With one-shot HSE06 on r2SCAN+rVV10 orbitals and geometries, we obtain for a T-phase (P42/nmc) HfO$_{2}$ (101) film with 6 layers of metal ions and vacuum on both sides (indexed on a 3.6 × 3.6 × 5.2 Å cell, bare, doped with 1 Ta for Hf and 1 N for O per 45 Å² cell, dopants in the second cation layer) (remark: not checked against measurements; includes the doped film's leaving its phase) a solution energy (taking up monoclinic TaON and giving off monoclinic HfO2) of -0.655 eV per Ta.